DFT results

Mo2 S8 Ti1 W1 (No. 44) by r2SCAN+rVV10 -> density 5.149 g/cm³, mean distance to the nearest neighbour 2.404 Å, lattice constant a 3.200 Å, lattice constant b 24.53 Å, lattice constant c 5.589 Å, mean distance from the S site to its 3 nearest neighbours 2.412 Å
Co2 Sc4 Sn5 (No. 12), using the Y4Co2Sn5 cell parameters by HSE12s -> density of states within about 0.4 eV of the Fermi level 0.393 states/eV per atom
Ga2 N3 P3 Sb4 (No. 156), using the Ga2Al4N3P3 cell parameters by DFT (r2SCAN) -> density of states within about 0.4 eV of the Fermi level 0.279 states/eV per atom
Al1 H5 Li2 (No. 123) by mBEEF -> hole mass (harmonic mean over directions) 0.842 m_e